r2SCAN0+SOC gives In4AlGaP2Sb4 (#1) an alloy formation enthalpy from the Cm parent compounds In2AlPSb2 and In2GaPSb2 of 0.337 meV per atom.